DFT results

r²SCAN gives BaVO3 (space group Pm-3m) a volume of 12.2 Å³ per atom. r²SCAN gives Al3O4(OH) (space group P-1) a volume of 8.1 Å³ per atom. r²SCAN predicts that Li12O4ICl3 (space group Im-3m) has a volume of 12.1 Å³ per atom. r²SCAN gives HfTaPd6 (space group P63/mmc) a volume of 15.5 Å³ per atom.